Computed values

- ordered CdTe0.5Se0.25S0.25 [I-42m, #121], point defect V_Cd, Δμ at the growth limit of lowest defect ΔH_f: r2SCAN+rVV10 with HSE06 band edges (remark: further charges may be stable) defect formation energy E^f for a mid-gap Fermi level 1.74 eV
- SrAu2Al [Pnma], (001) surface, ending in Au over Al: r2SCAN meta-GGA isotropic part of the surface stress tensor (positive for tension) 0.5 N/m
- Ba2SiTe4 [P21/m], (010) surface, ending in Te over Ba2SiTe2: r2SCAN+rVV10 displacement of surface tellurium atoms away from the middle of the slab -0.07 Å
- AgSnO5As [C2/c, #15], point defect Si_As, host decomposition products as atomic reservoirs: r2SCAN with HSE06 band edges (remark: further charges may be stable) defect formation energy E^f for a mid-gap Fermi level 1.14 eV
- Tl5Pr3 (1 1 1) surface [Cmcm, #63], Pr termination above Pr and 2 Tl: r2SCAN meta-GGA surface energy per unit area 0.76 J m⁻²
- Rb2BiMoO8P (0 0 1) surface [Ibca, #73], 2 O termination above Mo, from the bulk band edges: r2SCAN meta-GGA ionisation energy 6.37 eV
- orthorhombic PdSi, point defect V_Pd⁰, Pd-rich growth conditions: r2SCAN meta-GGA E_form 2.17 eV
- CdAg2GeTe3Se [Cm, #8], point defect F_Se: HSE06 hybrid DFT (0/+1) thermodynamic transition level above the valence band edge 0.63 eV, (0/+1) thermodynamic transition level below the conduction band edge 0.01 eV
- SrAs [P-62m], C on As's site, site 2e at 0 0 0.3, in the growth that favours it most: r2SCAN+rVV10 with HSE06 band edges formation energy in the +1 charge state with the Fermi level at the valence band maximum 3.28 eV, formation energy in the 0 charge state with the Fermi level at the valence band maximum 3.77 eV, formation energy in the -1 charge state with the Fermi level at the valence band maximum 4.79 eV
- Co3Ga2Ge [Cmmm], dilute Rh solute: r2SCAN meta-GGA (remark: it replaces Co) solution energy at the solubility limit 0.27 eV, ΔV 5.1 Å³ per solute atom
- Sn2InBi3Se8 [C2/m, #12], point defect V_Sn, Δμ at the growth limit of lowest defect ΔH_f: r2SCAN+rVV10 with HSE06 band edges (remark: further charges may be stable) formation energy in the +2 charge state with the Fermi level at the valence band maximum 1.23 eV, formation energy in the +1 charge state with the Fermi level at the valence band maximum 1.84 eV, formation energy in the 0 charge state with the Fermi level at the valence band maximum 1.74 eV, formation energy in the -1 charge state with the Fermi level at the valence band maximum 1.91 eV, formation energy in the -2 charge state with the Fermi level at the valence band maximum 2.04 eV
- zinc-blende InP [F-43m, #216], V_In-O_P pair: r2SCAN meta-GGA (remark: O_P–v_In can rearrange into a lower defect) lowest total energy found for defects 4.9 Å apart minus that of the nearest pair in the -2 charge state 1.19 eV